Relaxed structures from a DFT study of these cases:
- MoOCl4 adsorbed on TiN(111), with a full layer of NH in the places of the next N
- the reaction N-H* + MoOCl4 → N-MoCl4(OH)* on TiN(111), with a full layer of NH in the places of the next N
- the reaction N-H* + MoOCl4 → N-MoOCl3* + HCl on TiN(111), with a full layer of NH in the places of the next N

They can include metastable forms and reference structures, such as a clean host or a free molecule. Learned potentials proposed many of the starting structures, and made any amorphous part.

A slab (Cl4H12MoN48O13Ti48), relaxed in r2SCAN+rVV10 with the first 48 atoms held:
126
Lattice="10.3475 0 0 -5.1737 8.9612 0 0 0 30" pbc="T T F"
O 1.725 0 6
O 6.898 0 6
O -0.862 1.494 6
O 4.312 1.494 6
O 1.725 2.987 6
O 6.898 2.987 6
O -0.862 4.481 6
O 4.312 4.481 6
O -3.449 5.974 6
O 1.725 5.974 6
O -0.862 7.468 6
O 4.312 7.468 6
Ti 3.449 0 6.95
Ti 8.623 0 6.95
Ti 0.862 1.494 6.95
Ti 6.036 1.494 6.95
Ti -1.725 2.987 6.95
Ti 3.449 2.987 6.95
Ti 0.862 4.481 6.95
Ti 6.036 4.481 6.95
Ti -1.725 5.974 6.95
Ti 3.449 5.974 6.95
Ti -4.312 7.468 6.95
Ti 0.862 7.468 6.95
N 0 0 8.17
N 5.174 0 8.17
N 2.587 1.494 8.17
N 7.761 1.494 8.17
N 0 2.987 8.17
N 5.174 2.987 8.17
N -2.587 4.481 8.17
N 2.587 4.481 8.17
N 0 5.974 8.17
N 5.174 5.974 8.17
N -2.587 7.468 8.17
N 2.587 7.468 8.17
Ti 1.725 0 9.389
Ti 6.898 0 9.389
Ti -0.862 1.494 9.389
Ti 4.312 1.494 9.389
Ti 1.725 2.987 9.389
Ti 6.898 2.987 9.389
Ti -0.862 4.481 9.389
Ti 4.312 4.481 9.389
Ti -3.449 5.974 9.389
Ti 1.725 5.974 9.389
Ti -0.862 7.468 9.389
Ti 4.312 7.468 9.389
N 3.45 0.002 10.61
N 8.623 0.001 10.611
N 0.863 1.495 10.611
N 6.038 1.494 10.612
N -1.723 2.987 10.611
N 3.45 2.988 10.609
N 0.862 4.481 10.612
N 6.037 4.481 10.608
N -1.723 5.974 10.609
N 3.448 5.975 10.611
N -4.311 7.469 10.608
N 0.862 7.468 10.609
Ti 0.002 0 11.828
Ti 5.178 0.001 11.829
Ti 2.59 1.5 11.829
Ti 7.764 1.495 11.833
Ti 0 2.987 11.834
Ti 5.174 2.988 11.829
Ti -2.585 4.479 11.828
Ti 2.586 4.479 11.83
Ti 0.003 5.977 11.83
Ti 5.177 5.977 11.823
Ti -2.589 7.469 11.823
Ti 2.582 7.471 11.83
N 1.723 0 13.045
N 4.311 4.479 13.043
N -3.45 5.977 13.045
N -0.859 7.469 13.043
N 4.314 7.47 13.044
N 6.898 0.001 13.056
N -0.862 1.494 13.053
N 4.313 1.496 13.05
N 1.726 2.988 13.055
N 6.9 2.986 13.05
N -0.861 4.48 13.05
N 1.723 5.975 13.051
Ti 8.627 0.005 14.298
Ti 0.861 1.494 14.298
Ti 6.033 1.494 14.303
Ti -1.728 2.996 14.308
Ti 3.449 2.984 14.311
Ti 0.864 4.486 14.305
Ti 6.038 4.481 14.284
Ti -1.725 5.973 14.284
Ti 3.452 5.977 14.279
Ti -4.309 7.467 14.311
Ti 0.868 7.468 14.311
Ti -1.724 8.96 14.278
N 0.002 0.001 15.348
N 2.588 1.491 15.342
N 5.173 2.99 15.347
N -2.588 4.482 15.341
N 0 5.977 15.348
N 5.171 5.974 15.329
N -2.583 7.469 15.33
N 2.591 7.468 15.343
N 7.761 1.496 15.356
N 0 2.99 15.356
N 2.595 4.485 15.352
N -0.006 8.957 15.354
H 5.1 5.913 16.345
H -2.499 7.513 16.346
H 2.565 1.402 16.357
H 7.769 1.492 16.373
H -0.002 2.981 16.372
H 5.209 3.075 16.362
H -2.617 4.543 16.361
H 2.624 4.514 16.369
H -0.093 5.992 16.362
H 2.678 7.444 16.358
H -0.047 8.95 16.37
H 5.195 8.915 16.369
Cl 5.814 4.56 18.378
Cl -1.711 6.077 18.371
Cl 4.292 7.394 18.363
Cl -3.23 8.913 18.37
Mo -3.883 6.738 19.028
O -3.885 6.742 20.67

A slab (Cl4H12MoN48O13Ti48), relaxed in r2SCAN+rVV10 with the first 48 atoms held:
126
Lattice="10.3475 0 0 -5.1737 8.9612 0 0 0 30" pbc="T T F"
O 1.725 0 6
O 6.898 0 6
O -0.862 1.494 6
O 4.312 1.494 6
O 1.725 2.987 6
O 6.898 2.987 6
O -0.862 4.481 6
O 4.312 4.481 6
O -3.449 5.974 6
O 1.725 5.974 6
O -0.862 7.468 6
O 4.312 7.468 6
Ti 3.449 0 6.95
Ti 8.623 0 6.95
Ti 0.862 1.494 6.95
Ti 6.036 1.494 6.95
Ti -1.725 2.987 6.95
Ti 3.449 2.987 6.95
Ti 0.862 4.481 6.95
Ti 6.036 4.481 6.95
Ti -1.725 5.974 6.95
Ti 3.449 5.974 6.95
Ti -4.312 7.468 6.95
Ti 0.862 7.468 6.95
N 0 0 8.17
N 5.174 0 8.17
N 2.587 1.494 8.17
N 7.761 1.494 8.17
N 0 2.987 8.17
N 5.174 2.987 8.17
N -2.587 4.481 8.17
N 2.587 4.481 8.17
N 0 5.974 8.17
N 5.174 5.974 8.17
N -2.587 7.468 8.17
N 2.587 7.468 8.17
Ti 1.725 0 9.389
Ti 6.898 0 9.389
Ti -0.862 1.494 9.389
Ti 4.312 1.494 9.389
Ti 1.725 2.987 9.389
Ti 6.898 2.987 9.389
Ti -0.862 4.481 9.389
Ti 4.312 4.481 9.389
Ti -3.449 5.974 9.389
Ti 1.725 5.974 9.389
Ti -0.862 7.468 9.389
Ti 4.312 7.468 9.389
N 3.451 0.001 10.611
N 8.622 0.001 10.607
N 0.864 1.496 10.606
N 6.035 1.494 10.612
N -1.725 2.989 10.61
N 3.45 2.989 10.611
N 0.864 4.483 10.613
N 6.037 4.48 10.611
N -1.723 5.974 10.611
N 3.45 5.975 10.611
N -4.31 7.467 10.608
N 0.861 7.468 10.611
Ti 0.001 0.001 11.815
Ti 5.172 0 11.835
Ti 2.588 1.496 11.827
Ti 7.76 1.496 11.825
Ti 0.001 2.99 11.826
Ti 5.175 2.99 11.835
Ti -2.585 4.479 11.833
Ti 2.59 4.484 11.836
Ti 0.001 5.977 11.837
Ti 5.177 5.974 11.829
Ti -2.586 7.467 11.829
Ti 2.586 7.471 11.827
N 6.896 0.002 13.047
N -0.863 1.496 13.036
N 1.726 2.99 13.047
N -3.448 5.974 13.049
N 4.312 7.467 13.04
N -3.447 8.96 13.041
N 4.312 1.494 13.055
N 6.9 2.987 13.055
N -0.862 4.48 13.055
N 4.312 4.482 13.056
N 1.725 5.974 13.055
N -0.862 7.469 13.056
Ti 3.456 0 14.304
Ti 8.628 0.002 14.27
Ti 0.864 1.492 14.269
Ti 6.049 1.495 14.302
Ti -1.726 2.992 14.304
Ti 3.449 2.978 14.302
Ti 0.856 4.472 14.304
Ti 6.03 4.49 14.3
Ti -1.729 5.984 14.299
Ti 3.446 5.972 14.303
Ti -4.316 7.479 14.286
Ti 0.873 7.464 14.302
N -0.001 0.005 15.32
N 2.587 1.491 15.342
N 7.77 1.493 15.347
N -0.002 2.981 15.347
N 5.171 5.979 15.346
N -2.588 7.473 15.347
N 2.591 7.468 15.342
N 5.182 0 15.356
N 5.175 2.988 15.353
N -2.591 4.488 15.355
N 2.585 4.475 15.354
N 0 5.974 15.353
H -0.042 0.078 16.336
H 5.185 -0.001 16.373
H 7.854 1.405 16.36
H 2.472 1.469 16.356
H 0.031 2.861 16.36
H 5.172 2.984 16.369
H 2.583 4.474 16.371
H 7.758 4.482 16.371
H 0.003 5.972 16.369
H 5.226 6.072 16.359
H -2.693 7.471 16.36
H 2.666 7.557 16.356
O 6.155 7.241 17.995
Cl 0.973 1.498 18.345
Cl 3.376 8.866 18.345
Mo 5.551 8.29 19.145
Cl 4.457 6.966 20.663
Cl -3.103 8.568 20.664

A slab (Cl4H12MoN48O13Ti48), relaxed in r2SCAN+rVV10 with the first 48 atoms held:
126
Lattice="10.3475 0 0 -5.1737 8.9612 0 0 0 30" pbc="T T F"
O 1.725 0 6
O 6.898 0 6
O -0.862 1.494 6
O 4.312 1.494 6
O 1.725 2.987 6
O 6.898 2.987 6
O -0.862 4.481 6
O 4.312 4.481 6
O -3.449 5.974 6
O 1.725 5.974 6
O -0.862 7.468 6
O 4.312 7.468 6
Ti 3.449 0 6.95
Ti 8.623 0 6.95
Ti 0.862 1.494 6.95
Ti 6.036 1.494 6.95
Ti -1.725 2.987 6.95
Ti 3.449 2.987 6.95
Ti 0.862 4.481 6.95
Ti 6.036 4.481 6.95
Ti -1.725 5.974 6.95
Ti 3.449 5.974 6.95
Ti -4.312 7.468 6.95
Ti 0.862 7.468 6.95
N 0 0 8.17
N 5.174 0 8.17
N 2.587 1.494 8.17
N 7.761 1.494 8.17
N 0 2.987 8.17
N 5.174 2.987 8.17
N -2.587 4.481 8.17
N 2.587 4.481 8.17
N 0 5.974 8.17
N 5.174 5.974 8.17
N -2.587 7.468 8.17
N 2.587 7.468 8.17
Ti 1.725 0 9.389
Ti 6.898 0 9.389
Ti -0.862 1.494 9.389
Ti 4.312 1.494 9.389
Ti 1.725 2.987 9.389
Ti 6.898 2.987 9.389
Ti -0.862 4.481 9.389
Ti 4.312 4.481 9.389
Ti -3.449 5.974 9.389
Ti 1.725 5.974 9.389
Ti -0.862 7.468 9.389
Ti 4.312 7.468 9.389
N 3.449 0.002 10.61
N 8.623 0.001 10.612
N 0.863 1.493 10.61
N 6.038 1.496 10.612
N -1.724 2.987 10.611
N 3.451 2.987 10.611
N 0.864 4.48 10.611
N 6.036 4.482 10.611
N -1.724 5.975 10.608
N 3.45 5.975 10.611
N -4.313 7.468 10.611
N 0.863 7.469 10.608
Ti 0.001 0.002 11.832
Ti 5.177 0.002 11.827
Ti 2.585 1.498 11.832
Ti 7.763 1.498 11.833
Ti 0.002 2.983 11.83
Ti 5.176 2.991 11.833
Ti -2.586 4.482 11.828
Ti 2.592 4.479 11.83
Ti 0 5.977 11.822
Ti 5.171 5.976 11.833
Ti -2.586 7.467 11.825
Ti 2.589 7.47 11.83
N 1.724 0.003 13.047
N 6.901 0.001 13.049
N 4.311 1.497 13.049
N -0.865 4.48 13.042
N -3.448 5.973 13.046
N 1.729 5.977 13.042
N -0.862 7.468 13.045
N -0.862 1.494 13.057
N 1.726 2.986 13.052
N 6.9 2.987 13.054
N 4.312 4.482 13.058
N 4.311 7.468 13.054
Ti 3.45 0.002 14.289
Ti 0.862 1.501 14.31
Ti 6.033 1.489 14.297
Ti -1.725 2.99 14.308
Ti 3.448 2.991 14.308
Ti 0.864 4.482 14.268
Ti 6.042 4.481 14.3
Ti -1.722 5.979 14.3
Ti 3.452 5.976 14.311
Ti -4.307 7.471 14.29
Ti 0.86 7.468 14.293
Ti 3.449 8.959 14.304
N 5.173 0.004 15.336
N 2.587 1.495 15.349
N 0 2.996 15.348
N -2.58 4.481 15.346
N 0.002 5.979 15.326
N -2.59 7.469 15.331
N 2.587 7.465 15.347
N 0.005 0 15.355
N 7.758 1.491 15.356
N 5.174 2.986 15.355
N 2.58 4.486 15.352
N 5.182 5.976 15.352
H 0.083 5.842 16.336
H 2.631 1.412 16.364
H 7.739 1.48 16.372
H 5.183 2.972 16.372
H -0.001 3.082 16.364
H 2.513 4.502 16.368
H -2.564 4.569 16.365
H 5.235 5.994 16.369
H -2.615 7.489 16.352
H 2.48 7.464 16.363
H -5.15 8.945 16.371
H 0.003 8.935 16.358
Cl 0.194 4.849 18.418
Cl -2.874 5.855 18.382
Cl 1.169 7.922 18.386
Cl -1.879 8.904 18.375
Mo -0.85 6.884 19.044
O -0.856 6.893 20.686

A slab (Cl4H12MoN48O13Ti48), relaxed in r2SCAN+rVV10 with the first 48 atoms held:
126
Lattice="10.3475 0 0 -5.1737 8.9612 0 0 0 30" pbc="T T F"
O 1.725 0 6
O 6.898 0 6
O -0.862 1.494 6
O 4.312 1.494 6
O 1.725 2.987 6
O 6.898 2.987 6
O -0.862 4.481 6
O 4.312 4.481 6
O -3.449 5.974 6
O 1.725 5.974 6
O -0.862 7.468 6
O 4.312 7.468 6
Ti 3.449 0 6.95
Ti 8.623 0 6.95
Ti 0.862 1.494 6.95
Ti 6.036 1.494 6.95
Ti -1.725 2.987 6.95
Ti 3.449 2.987 6.95
Ti 0.862 4.481 6.95
Ti 6.036 4.481 6.95
Ti -1.725 5.974 6.95
Ti 3.449 5.974 6.95
Ti -4.312 7.468 6.95
Ti 0.862 7.468 6.95
N 0 0 8.17
N 5.174 0 8.17
N 2.587 1.494 8.17
N 7.761 1.494 8.17
N 0 2.987 8.17
N 5.174 2.987 8.17
N -2.587 4.481 8.17
N 2.587 4.481 8.17
N 0 5.974 8.17
N 5.174 5.974 8.17
N -2.587 7.468 8.17
N 2.587 7.468 8.17
Ti 1.725 0 9.389
Ti 6.898 0 9.389
Ti -0.862 1.494 9.389
Ti 4.312 1.494 9.389
Ti 1.725 2.987 9.389
Ti 6.898 2.987 9.389
Ti -0.862 4.481 9.389
Ti 4.312 4.481 9.389
Ti -3.449 5.974 9.389
Ti 1.725 5.974 9.389
Ti -0.862 7.468 9.389
Ti 4.312 7.468 9.389
N 3.45 0.002 10.612
N 8.623 0.002 10.609
N 0.864 1.496 10.611
N 6.037 1.493 10.612
N -1.723 2.987 10.612
N 3.45 2.986 10.61
N 0.861 4.481 10.612
N 6.037 4.48 10.607
N -1.723 5.975 10.61
N 3.448 5.975 10.608
N -4.31 7.47 10.608
N 0.861 7.468 10.61
Ti 0.002 0.003 11.827
Ti 5.175 -0.001 11.836
Ti 2.589 1.497 11.834
Ti 7.764 1.493 11.834
Ti 0.001 2.989 11.837
Ti 5.177 2.989 11.827
Ti 2.585 4.481 11.826
Ti 7.76 4.48 11.828
Ti 0.001 5.976 11.835
Ti 5.176 5.975 11.816
Ti -2.587 7.471 11.828
Ti 2.585 7.471 11.825
N 4.313 4.481 13.038
N -3.45 5.975 13.042
N 1.723 5.975 13.049
N 4.313 7.469 13.036
N 1.726 0.001 13.052
N 6.899 0.001 13.055
N -0.862 1.494 13.054
N 4.312 1.494 13.053
N 1.725 2.988 13.054
N 6.899 2.987 13.052
N -0.862 4.48 13.053
N -0.861 7.47 13.054
Ti 8.621 0.006 14.294
Ti 0.858 1.487 14.302
Ti 6.031 1.503 14.302
Ti -1.726 2.997 14.305
Ti 3.447 2.985 14.292
Ti 0.873 4.48 14.305
Ti 6.035 4.486 14.289
Ti -1.717 5.975 14.287
Ti 3.45 5.976 14.271
Ti 0.874 7.47 14.305
Ti 6.035 7.466 14.288
Ti -1.726 8.953 14.306
N 5.172 2.993 15.344
N -2.588 4.485 15.345
N 2.593 4.484 15.343
N 5.172 5.975 15.325
N -2.588 7.465 15.345
N 2.594 7.467 15.344
N 5.172 8.958 15.344
N 5.175 0.001 15.357
N 2.588 1.494 15.354
N 7.761 1.496 15.354
N 0.001 2.988 15.357
N 0.002 5.975 15.354
H 5.088 5.98 16.34
H 5.179 0.005 16.373
H 2.592 1.505 16.37
H 7.765 1.486 16.37
H 0.002 2.984 16.372
H 5.143 3.088 16.36
H 2.706 4.526 16.356
H 7.702 4.57 16.358
H -0.008 5.974 16.37
H -2.643 7.378 16.358
H 2.705 7.425 16.357
H 5.144 8.861 16.36
O -3.23 5.97 17.99
Cl 4.316 4.381 18.331
Cl 4.333 7.574 18.338
Mo 5.908 5.965 19.141
Cl 6.507 4.343 20.645
Cl -3.844 7.561 20.674

A slab (Cl4H12MoN48O13Ti48), relaxed in r2SCAN+rVV10 with the first 48 atoms held:
126
Lattice="10.3475 0 0 -5.1737 8.9612 0 0 0 30" pbc="T T F"
O 1.725 0 6
O 6.898 0 6
O -0.862 1.494 6
O 4.312 1.494 6
O 1.725 2.987 6
O 6.898 2.987 6
O -0.862 4.481 6
O 4.312 4.481 6
O -3.449 5.974 6
O 1.725 5.974 6
O -0.862 7.468 6
O 4.312 7.468 6
Ti 3.449 0 6.95
Ti 8.623 0 6.95
Ti 0.862 1.494 6.95
Ti 6.036 1.494 6.95
Ti -1.725 2.987 6.95
Ti 3.449 2.987 6.95
Ti 0.862 4.481 6.95
Ti 6.036 4.481 6.95
Ti -1.725 5.974 6.95
Ti 3.449 5.974 6.95
Ti -4.312 7.468 6.95
Ti 0.862 7.468 6.95
N 0 0 8.17
N 5.174 0 8.17
N 2.587 1.494 8.17
N 7.761 1.494 8.17
N 0 2.987 8.17
N 5.174 2.987 8.17
N -2.587 4.481 8.17
N 2.587 4.481 8.17
N 0 5.974 8.17
N 5.174 5.974 8.17
N -2.587 7.468 8.17
N 2.587 7.468 8.17
Ti 1.725 0 9.389
Ti 6.898 0 9.389
Ti -0.862 1.494 9.389
Ti 4.312 1.494 9.389
Ti 1.725 2.987 9.389
Ti 6.898 2.987 9.389
Ti -0.862 4.481 9.389
Ti 4.312 4.481 9.389
Ti -3.449 5.974 9.389
Ti 1.725 5.974 9.389
Ti -0.862 7.468 9.389
Ti 4.312 7.468 9.389
N 3.449 0.001 10.609
N 8.623 0.001 10.608
N 0.864 1.496 10.61
N 6.036 1.495 10.611
N -1.724 2.988 10.611
N 3.45 2.988 10.612
N 0.863 4.482 10.61
N 6.037 4.48 10.611
N -1.725 5.974 10.611
N 3.45 5.974 10.609
N -4.31 7.468 10.609
N 0.861 7.468 10.61
Ti -0.001 0.002 11.823
Ti 5.169 0.002 11.829
Ti 2.59 1.495 11.83
Ti 7.762 1.493 11.827
Ti 0.004 2.993 11.83
Ti 5.176 2.988 11.833
Ti -2.587 4.481 11.833
Ti 2.586 4.481 11.83
Ti -0.002 5.974 11.829
Ti 5.176 5.973 11.828
Ti -2.583 7.47 11.83
Ti 2.589 7.471 11.822
N 1.728 0.001 13.043
N 6.901 0.003 13.044
N 9.484 1.493 13.045
N 4.312 4.479 13.049
N -3.447 5.974 13.05
N 1.724 5.972 13.043
N 4.31 7.471 13.044
N 4.311 1.494 13.055
N 1.726 2.99 13.053
N 6.898 2.987 13.052
N -0.861 4.482 13.055
N -0.864 7.468 13.051
Ti 3.455 0.001 14.311
Ti 0.862 1.494 14.282
Ti 6.04 1.497 14.301
Ti 3.446 2.991 14.304
Ti 8.62 2.986 14.296
Ti 0.86 4.478 14.312
Ti 6.034 4.489 14.304
Ti -1.723 5.978 14.304
Ti 3.452 5.976 14.285
Ti -4.31 7.467 14.284
Ti 0.864 7.469 14.275
Ti 3.453 8.959 14.31
N 0.002 0.004 15.329
N 5.178 -0.001 15.343
N 7.758 1.491 15.346
N -0.001 2.984 15.345
N 2.587 4.485 15.349
N 5.177 5.977 15.338
N -2.587 7.47 15.347
N 2.587 7.464 15.328
N 2.581 1.49 15.353
N 5.174 2.991 15.355
N -2.587 4.481 15.354
N 0.007 5.979 15.353
H 0.099 0.024 16.345
H 2.488 7.434 16.344
H 2.548 1.481 16.37
H 7.814 1.463 16.367
H -0.023 2.903 16.361
H 5.182 2.995 16.372
H 7.757 4.472 16.371
H 2.623 4.577 16.364
H 0.035 6.018 16.37
H 5.12 6.018 16.358
H -2.679 7.482 16.362
H 0.094 8.937 16.358
Cl 9.357 1.481 18.35
Cl 3.567 5.949 18.369
Cl -4.221 7.883 18.387
Cl 1.617 8.507 18.382
Mo 3.872 8.198 19.028
O 3.872 8.205 20.671

A slab (Cl4H12MoN48O13Ti48, net moment 1 μB), relaxed in r2SCAN+rVV10 with the first 48 atoms held:
126
Lattice="10.3475 0 0 -5.1737 8.9612 0 0 0 30" pbc="T T F"
O 1.725 0 6
O 6.898 0 6
O -0.862 1.494 6
O 4.312 1.494 6
O 1.725 2.987 6
O 6.898 2.987 6
O -0.862 4.481 6
O 4.312 4.481 6
O -3.449 5.974 6
O 1.725 5.974 6
O -0.862 7.468 6
O 4.312 7.468 6
Ti 3.449 0 6.95
Ti 8.623 0 6.95
Ti 0.862 1.494 6.95
Ti 6.036 1.494 6.95
Ti -1.725 2.987 6.95
Ti 3.449 2.987 6.95
Ti 0.862 4.481 6.95
Ti 6.036 4.481 6.95
Ti -1.725 5.974 6.95
Ti 3.449 5.974 6.95
Ti -4.312 7.468 6.95
Ti 0.862 7.468 6.95
N 0 0 8.17
N 5.174 0 8.17
N 2.587 1.494 8.17
N 7.761 1.494 8.17
N 0 2.987 8.17
N 5.174 2.987 8.17
N -2.587 4.481 8.17
N 2.587 4.481 8.17
N 0 5.974 8.17
N 5.174 5.974 8.17
N -2.587 7.468 8.17
N 2.587 7.468 8.17
Ti 1.725 0 9.389
Ti 6.898 0 9.389
Ti -0.862 1.494 9.389
Ti 4.312 1.494 9.389
Ti 1.725 2.987 9.389
Ti 6.898 2.987 9.389
Ti -0.862 4.481 9.389
Ti 4.312 4.481 9.389
Ti -3.449 5.974 9.389
Ti 1.725 5.974 9.389
Ti -0.862 7.468 9.389
Ti 4.312 7.468 9.389
N 3.449 0.001 10.61
N 8.624 0.001 10.607
N 0.864 1.496 10.609
N 6.036 1.495 10.612
N -1.724 2.989 10.611
N 3.45 2.988 10.611
N 0.863 4.482 10.611
N 6.037 4.48 10.609
N -1.724 5.974 10.61
N 3.45 5.975 10.61
N -4.311 7.468 10.61
N 0.861 7.468 10.609
Ti -0.001 0.002 11.822
Ti 5.17 0.002 11.829
Ti 2.59 1.495 11.829
Ti 7.762 1.493 11.827
Ti 0.004 2.992 11.83
Ti 5.177 2.99 11.832
Ti -2.588 4.482 11.832
Ti 2.586 4.48 11.831
Ti -0.001 5.974 11.83
Ti 5.177 5.971 11.828
Ti -2.583 7.47 11.829
Ti 2.589 7.473 11.822
N 1.728 0.001 13.043
N 6.901 0.003 13.045
N 9.483 1.493 13.045
N 1.724 5.972 13.043
N 4.31 7.471 13.044
N 4.311 1.494 13.054
N 1.726 2.99 13.052
N 6.898 2.988 13.052
N -0.861 4.482 13.054
N 4.313 4.48 13.051
N -3.447 5.973 13.051
N -0.864 7.469 13.051
Ti 8.627 0 14.31
Ti 0.863 1.495 14.28
Ti 6.04 1.494 14.299
Ti 3.447 2.99 14.303
Ti 8.621 2.988 14.294
Ti 0.86 4.479 14.313
Ti 6.032 4.488 14.307
Ti -1.724 5.978 14.301
Ti 3.451 5.977 14.286
Ti -4.311 7.468 14.282
Ti 0.865 7.468 14.275
Ti -1.719 8.96 14.31
N 0.002 0.004 15.33
N 5.178 -0.001 15.344
N 7.76 1.493 15.347
N 0 2.986 15.344
N 2.587 4.485 15.349
N 5.177 5.978 15.34
N -2.587 7.471 15.348
N 2.587 7.466 15.329
N 2.582 1.49 15.353
N 5.174 2.99 15.356
N -2.587 4.482 15.355
N 0.007 5.978 15.353
H 0.103 0.022 16.345
H 2.501 7.434 16.345
H 2.545 1.476 16.37
H 7.806 1.465 16.367
H -0.025 2.898 16.359
H 5.182 2.985 16.372
H 7.762 4.468 16.371
H 2.619 4.564 16.364
H 0.033 6.014 16.369
H 5.123 6.025 16.359
H -2.674 7.481 16.363
H 0.089 8.937 16.358
Cl 9.408 1.537 18.373
Cl 3.542 6.015 18.387
Cl -4.212 7.906 18.409
Cl 1.64 8.609 18.392
Mo 3.885 8.258 19.053
O 3.88 8.263 20.697

A slab (Cl4H12MoN48O13Ti48, net moment 1 μB), relaxed in r2SCAN+rVV10 with the first 48 atoms held:
126
Lattice="10.3475 0 0 -5.1737 8.9612 0 0 0 30" pbc="T T F"
O 1.725 0 6
O 6.898 0 6
O -0.862 1.494 6
O 4.312 1.494 6
O 1.725 2.987 6
O 6.898 2.987 6
O -0.862 4.481 6
O 4.312 4.481 6
O -3.449 5.974 6
O 1.725 5.974 6
O -0.862 7.468 6
O 4.312 7.468 6
Ti 3.449 0 6.95
Ti 8.623 0 6.95
Ti 0.862 1.494 6.95
Ti 6.036 1.494 6.95
Ti -1.725 2.987 6.95
Ti 3.449 2.987 6.95
Ti 0.862 4.481 6.95
Ti 6.036 4.481 6.95
Ti -1.725 5.974 6.95
Ti 3.449 5.974 6.95
Ti -4.312 7.468 6.95
Ti 0.862 7.468 6.95
N 0 0 8.17
N 5.174 0 8.17
N 2.587 1.494 8.17
N 7.761 1.494 8.17
N 0 2.987 8.17
N 5.174 2.987 8.17
N -2.587 4.481 8.17
N 2.587 4.481 8.17
N 0 5.974 8.17
N 5.174 5.974 8.17
N -2.587 7.468 8.17
N 2.587 7.468 8.17
Ti 1.725 0 9.389
Ti 6.898 0 9.389
Ti -0.862 1.494 9.389
Ti 4.312 1.494 9.389
Ti 1.725 2.987 9.389
Ti 6.898 2.987 9.389
Ti -0.862 4.481 9.389
Ti 4.312 4.481 9.389
Ti -3.449 5.974 9.389
Ti 1.725 5.974 9.389
Ti -0.862 7.468 9.389
Ti 4.312 7.468 9.389
N 3.45 -0.001 10.611
N 8.622 0 10.609
N 0.863 1.495 10.606
N 6.035 1.494 10.611
N -1.725 2.989 10.61
N 3.451 2.989 10.609
N 0.863 4.483 10.611
N 6.037 4.482 10.611
N -1.723 5.974 10.611
N 3.45 5.976 10.611
N -4.31 7.467 10.61
N 0.862 7.468 10.611
Ti 0.003 0.003 11.82
Ti 5.176 0.001 11.833
Ti 2.586 1.496 11.821
Ti 7.757 1.496 11.828
Ti 0.001 2.987 11.822
Ti 5.175 2.989 11.831
Ti -2.586 4.482 11.833
Ti 2.591 4.486 11.83
Ti 0.001 5.977 11.835
Ti 5.175 5.975 11.834
Ti -2.585 7.465 11.832
Ti 2.587 7.47 11.831
N 1.724 0.001 13.042
N -0.861 1.495 13.039
N 4.313 1.494 13.048
N 1.724 2.987 13.04
N 4.312 7.466 13.047
N 6.897 0.001 13.052
N 6.899 2.987 13.054
N -0.863 4.481 13.05
N 4.312 4.483 13.053
N -3.448 5.975 13.056
N 1.726 5.975 13.054
N -0.862 7.468 13.055
Ti 3.452 0.005 14.29
Ti 0.865 1.493 14.289
Ti 6.049 1.495 14.308
Ti -1.717 2.989 14.298
Ti 3.453 2.986 14.286
Ti 0.859 4.477 14.291
Ti 6.036 4.483 14.299
Ti -1.73 5.985 14.312
Ti 3.442 5.967 14.309
Ti 0.863 7.468 14.301
Ti 6.031 7.473 14.298
Ti 3.451 8.96 14.278
N 0.002 0.001 15.331
N 2.588 1.497 15.332
N 7.767 1.492 15.343
N 0 2.982 15.338
N 2.585 4.476 15.344
N -2.587 7.471 15.343
N 5.174 0.003 15.355
N 5.173 2.987 15.353
N -2.585 4.48 15.354
N 0.001 5.972 15.354
N 5.172 5.977 15.355
N 2.59 7.47 15.353
H 10.289 0.08 16.348
H 5.147 0.01 16.372
H 2.542 1.526 16.35
H 7.883 1.479 16.357
H 0.065 2.943 16.36
H 5.141 2.981 16.369
H 2.54 4.384 16.358
H -2.564 4.453 16.37
H 0.016 5.936 16.37
H 5.176 6.004 16.371
H 2.617 7.512 16.368
H -2.643 7.59 16.354
O -3.227 8.832 17.945
Cl 9.365 1.153 18.334
Cl 1.583 3.094 18.294
Mo 1.274 0.863 19.11
Cl 3.003 1.336 20.552
Cl -4.801 8.452 20.712
